DFT-HSE06 run on AgInSTe (#9) finished: lattice constant a = 8.790 Å, lattice constant b = 8.808 Å, lattice constant c = 7.359 Å, density = 5.450 g/cm³, mean distance to the nearest neighbour = 2.588 Å, β of the conventional cell = 125.1 °
DFT-r2SCAN run on TaPt3Se8 (#164), Cl_Se (site 2 of 4), 1 out of 24 (remark: doubtful: it includes the strain energy of another functional's geometry) finished: substitution energy = 0.45 eV
DFT (LDA) run on WAlO4 (#14) finished: density of states within about 0.4 eV of the Fermi level = 0.461 states/eV per atom
DFT (LDA) run on In2Al4Te5Se (Cm) (remark: doubtful: it includes the strain energy of another functional's geometry) finished: energy of formation = -0.37 eV/atom
SevenNet-l3i5 (machine-learned potential) run on Sc3Hf2NbN6(010) (#12), thickness t = 9.4 Å finished: surface energy = 2.28 J/m2
DFT (LDA) run on Ca5Mg (#189), V_Ca^{0} (next to 10 Ca and 2 Mg), 36-atom cell, Mg-rich growth conditions (remark: doubtful: it includes the strain energy of another functional's geometry) finished: defect formation energy = 1.21 eV
SG4 run on Ba2WInO6 (#225), Ca_Ba, 1 out of 8 (remark: doubtful: the average over energy may be far from the value at the Fermi level itself, and can even change the other way) finished: density of states within about 0.4 eV of the Fermi level = 0.563 states/eV per atom
PET-OMat-S (machine-learned potential) run on Ta4Ru5Zn(110) (#123), thickness t = 6.7 Å finished: surface energy = 2.16 J/m2
DFT-r2SCAN run on TaPdNiTe3 (#11) (remark: doubtful: it includes the strain energy of another functional's geometry) finished: energy of formation = -0.42 eV/atom
PBEsol+SOC run on UCoGe(010) (#62), thickness t = 4.3 Å finished: density of states within about 0.2 eV of the Fermi level = 1.607 states/eV per atom, largest spin moment on one atom = 0.581 μB
DFT (LDA) run on Hf4TaSSe9 (P1), neutral Hf vacancy (site 2 of 4), 30-atom cell, from the pure elements (remark: doubtful: it includes the strain energy of another functional's geometry) finished: defect formation energy = 5.59 eV
vdW-DF run on Cd2HgZn3Se6 (#8), Bi_Se (next to 1 Cd, 2 Hg and 1 Zn), 1 out of 18 (remark: doubtful: it includes the strain energy of another functional's geometry) finished: substitution energy = 2.17 eV
SCAN+rVV10 run on WZn6 (Fm-3m) (remark: doubtful) finished: density of states within about 0.4 eV of the Fermi level = 0.471 states/eV per atom
MS0 run on TiSn3S8 (#156), P_S (site 6 of 8), 1 out of 24 (remark: doubtful: the moment doesn't fit the electron count, so bands are partly filled on this k-mesh) finished: net spin moment of the cell = 0.786 μB, largest spin moment on one atom = 0.171 μB
DFT-r2SCAN run on PuH3 (P-3m1), Y substituting for Pu, 1 in 12 (remark: doubtful: it includes the strain energy of another functional's geometry) finished: substitution energy = -0.28 eV
DFT-PBEsol run on TiMnSb(11-20) (#194), thickness t = 4.5 Å (remark: doubtful) finished: work function = 4.37 eV